Simulation summary

crystal  symmetry  system  method  remark  result
alpha-quartz SiO2  -  Hf_Si–F_O center, N↑ − N↓ equivalent to 1 μB at q = 0 and 0 μB at q = -1, higher-lying local minimum at q = -1  DD-r²SCAN  it has rearranged away from the named sites; one charge is never the lowest (negative U)  E(0/-) - E_VBM 6.41 eV; E_CBM - E(0/-) 4.17 eV
monoclinic ZrO2  P21/c, no. 14  point defect C_i, N↑ − N↓ equivalent to 1 μB at q = +3 and 0 μB at q = +2, higher-lying local minimum at q = +2  HSE06 hybrid DFT  one charge is never the lowest (negative U)  E(3+/2+) - E_VBM 2.57 eV; E_CBM - E(3+/2+) 2.72 eV
cubic Y2O3  -  V_O–Al_Y center, lowest-energy configuration for each charge state  r2SCAN meta-GGA  its two charges lie on unlike sites or axes; not checked against measurements  E(+/0) - E_VBM 3.78 eV; pressure derivative of the (+1/0) level position above the valence-band maximum 38 meV/GPa; linear pressure coefficient of E_CBM − ε(+1/0) -11 meV/GPa
HfZrO4  Pc  La on Zr's site next to N on O's site, an ordered alloy, in its lowest form at each charge  DD-r²SCAN  its two charges lie on unlike sites or axes; not checked against measurements  E(2+/+) - E_VBM 1.99 eV; pressure derivative of the (+2/+1) level position above the valence-band maximum -3 meV/GPa; linear pressure coefficient of E_CBM − ε(+2/+1) 16 meV/GPa
ordered Ga0.25Al0.75P  P-43m, no. 215  point defect Ta_i, ordered alloy  HSE06 hybrid DFT  a lower state may be missing; spin-orbit coupling matters here, and is left out; less sure for a partly filled d or f shell; a charge may not be stable; this method missed its lab check  E(0/-) - E_VBM 2.31 eV; E_CBM - E(0/-) 0.00 eV
substitutional carbon pair on neighboring S sites in opposite sublayers of substrate-free monolayer MoS2 (2H phase)  -  -  HSE06 hybrid DFT  such values missed their lab check  E(+/0) - E_VBM -0.06 eV; E_CBM - E(+/0) 2.28 eV; (+1/0) charge transition level relative to the vacuum level -6.43 eV; E(0/-) - E_VBM 1.06 eV; E_CBM - E(0/-) 1.16 eV; (0/-1) charge transition level relative to the vacuum level -5.32 eV
ordered Mg0.5Zn0.5O  Pmc21, no. 26  point defect Sn_Zn, ordered alloy  HSE06 hybrid DFT  a charge may not be stable; the host's gap may be too narrow  E(2+/+) - E_VBM 2.86 eV; E_CBM - E(2+/+) 1.01 eV; E(+/0) - E_VBM 3.07 eV; E_CBM - E(+/0) 0.79 eV
4H-SiC  P63mc, no. 186  V_C–S_C center, first defect on the hexagonal (h) and second on the cubic (k) C site, net magnetic moment 0 μB when the charge is +2 and 1 μB when it is +1  HSE06 hybrid DFT  -  E(2+/+) - E_VBM 1.51 eV; E_CBM - E(2+/+) 1.63 eV
In3AlAs4  P-43m  interstitial Pt, an ordered alloy  r²SCAN+rVV10 with HSE06 band edges  a lower state may be missing; spin-orbit coupling matters here, and is left out; less sure for a partly filled d or f shell  E(+/0) - E_VBM 0.30 eV; E_CBM - E(+/0) 0.73 eV
luzonite Ga3AlAs4  P-43m  interstitial Si, an ordered alloy  HSE06 hybrid DFT  a charge may not be stable; a lower state may be missing; this method missed its lab check  E(0/2-) - E_VBM 1.62 eV; E_CBM - E(0/2-) 0.05 eV
aluminum nitride AlN  -  Hf_Al–Ca_Al center, lowest-energy configuration for each charge state  r2SCAN meta-GGA  its two charges lie on unlike sites or axes; not checked against measurements  E(+/0) - E_VBM 0.21 eV; pressure derivative of the (+1/0) level position above the valence-band maximum 3 meV/GPa; linear pressure coefficient of E_CBM − ε(+1/0) 40 meV/GPa
alpha-Al2O3  R-3c  C on Al's site next to Ge on Al's site, in its lowest form at each charge  HSE06 hybrid DFT  not checked against measurements  E(+/0) - E_VBM 4.75 eV; pressure derivative of the (+1/0) level position above the valence-band maximum 6 meV/GPa; linear pressure coefficient of E_CBM − ε(+1/0) 45 meV/GPa
monoclinic HfO2  P21/c, no. 14  H_i–V_O center, O site with Hf coordination number 3 and average bond distance 2.08 Å, supercell moment 0 μB for charge +3, 1 μB for charge +2  HSE06 hybrid DFT  one charge is never the lowest (negative U); the pair isn't bound at some charges  E(3+/2+) - E_VBM 3.54 eV; E_CBM - E(3+/2+) 2.18 eV
zirconium adatom on a free-standing trigonal-prismatic (2H) MoTe2 monolayer  -  -  dielectric-dependent range-separated hybrid r²SCAN  the same atoms are lower as another defect; such values missed their lab check  E(0/-) - E_VBM 1.56 eV; E_CBM - E(0/-) 0.34 eV; (0/-1) charge transition level relative to the vacuum level -3.84 eV
an adatom of Co on free-standing monolayer 1T-HfS2  -  -  dielectric-dependent range-separated hybrid r²SCAN  such values missed their lab check  E(2+/+) - E_VBM 0.48 eV; E_CBM - E(2+/+) 2.57 eV; (+2/+1) charge transition level relative to the vacuum level -7.01 eV
α-As2Se3  -  point defect Ar_i  r²SCAN+rVV10 with HSE06 band edges  the carriers may be the host's own; a lower state may be missing  E(0/2-) - E_VBM 1.59 eV; E_CBM - E(0/2-) 0.40 eV
zircon (ZrSiO4)  -  point defect Co_i  HSE06 hybrid DFT  a lower state may be missing; less sure for a partly filled d or f shell; a charge may not be stable; the host's gap may be too narrow; this method missed its lab check  E(0/-) - E_VBM 5.90 eV; E_CBM - E(0/-) 0.56 eV
β-Si3N4  -  V_N–Ti_Si center, at the N site with 3 Si neighbors (average distance 1.74 Å), spin moment 0 μB in the -1 charge state and 1 μB in the -2 charge state, with the -1 charge state in a metastable structure  DD-r²SCAN  -  E(-/2-) - E_VBM 4.24 eV; E_CBM - E(-/2-) 2.71 eV
C  Fd-3m  O on C's site next to a vacancy of C, net spin 0 μB at charge +2 and 1 μB at charge +1  DD-r²SCAN  may be a broken-symmetry spin state  E(2+/+) - E_VBM 0.19 eV; E_CBM - E(2+/+) 5.40 eV
Si  -  Te_Si–Sn_Si center, lowest-energy configuration for each charge state  DD-r²SCAN  -  E(+/0) - E_VBM 0.97 eV; pressure derivative of the (+1/0) level position above the valence-band maximum -13 meV/GPa; linear pressure coefficient of E_CBM − ε(+1/0) -4 meV/GPa
bixbyite La2O3  -  point defect Pt_La, at the 24d position, 6 × O at ⟨d⟩ = 2.45 Å  DD-RSH-CAM  spin-orbit coupling matters here, and is left out; less sure for a partly filled d or f shell; r2SCAN misplaces the host's 4f levels; the host's gap may be too wide  E(0/-) - E_VBM 2.62 eV; E_CBM - E(0/-) 3.59 eV; E(-/3-) - E_VBM 3.88 eV; E_CBM - E(-/3-) 2.34 eV
yttrium aluminum nitride YAl3N4  Cm, no. 8  point defect O_i, ordered alloy  HSE06 hybrid DFT  a lower state may be missing; not converged with the cell's size; the host's gap may be too narrow; this method missed its lab check  E(2+/0) - E_VBM 0.65 eV; E_CBM - E(2+/0) 3.08 eV
ordered AlSb0.75As0.25  P-43m, no. 215  point defect Ti_Al, ordered alloy  DD-RSH-CAM  spin-orbit coupling matters here, and is left out; less sure for a partly filled d or f shell; this method missed its lab check  E(0/-) - E_VBM 0.93 eV; E_CBM - E(0/-) 0.54 eV
ceria (CeO2)  -  point defect Pt_Ce  DD-RSH-CAM  spin-orbit coupling matters here, and is left out; less sure for a partly filled d or f shell; r2SCAN misplaces the host's 4f levels; an unsure finite-size correction  E(6+/2+) - E_VBM 1.61 eV; E_CBM - E(6+/2+) 3.53 eV
bixbyite In2O3  Ia-3, no. 206  V_In–Mo_In center, on In bonded to 6 O at 2.18 Å on average and In bonded to 6 O at 2.19 Å on average, magnetization 1 μB per cell at charge +1 and 0 μB per cell at charge 0  HSE06 hybrid DFT  one charge is never the lowest (negative U)  E(+/0) - E_VBM 1.04 eV; E_CBM - E(+/0) 1.57 eV
wurtzite BeO  -  point defect V_Be, M_tot = 1 μ_B at q = -1, M_tot = 0 μ_B at q = -2  DD-r²SCAN  -  E(-/2-) - E_VBM 3.58 eV; E_CBM - E(-/2-) 8.14 eV
O at an interstitial site in amorphous In-Ga-Zn oxide (In:Ga:Zn = 2:3:1 at. ratio)  -  where the defect of charge 0 is a peroxide species, first O coordinated to Ga at 2.09 Å and In at 2.26 and 2.42 Å, second to In at 2.18 and 2.28 Å  r2SCAN meta-GGA  a learned potential made the glass; not checked against measurements, and a related check on crystals missed; one site in one model; includes a lasting rearrangement of the glass  E(0/2-) - E_VBM 0.69 eV
extra Ir atom in organosilicate glass (SiCOH) with one methyl group to three Si  -  ground-state site in each structural model, averaged over models  r2SCAN meta-GGA  not checked against measurements; the glass is a bond-switching model  E(+/0) - E_VBM 2.52 eV; E(0/-) - E_VBM 4.01 eV
ferroelectric SrBi2Ta2O9  -  point defect Er_Ta  r²SCAN with HSE06 band edges  the host's gap is unsure; the carriers probably lie mostly on the host's atoms; 4f levels left out  E(0/2-) - E_VBM 1.04 eV; E_CBM - E(0/2-) 2.72 eV
nitrogen adatom on a free-standing trigonal-prismatic (2H) MoSe2 monolayer  -  -  HSE06 hybrid DFT  the same atoms are lower as another defect; a charge is only barely stable; such values missed their lab check  E(+/0) - E_VBM 0.12 eV; E_CBM - E(+/0) 1.85 eV; (+1/0) charge transition level relative to the vacuum level -5.60 eV
orthorhombic Sb2S3  -  point defect Te_S, Wyckoff position 4c, coordinated by 3 Sb at an average distance of 2.63 Å  r²SCAN+rVV10 with HSE06 band edges  a lower state may be missing; a charge may not be stable  E(2+/0) - E_VBM 0.48 eV; E_CBM - E(2+/0) 1.35 eV; E(0/2-) - E_VBM 1.53 eV; E_CBM - E(0/2-) 0.30 eV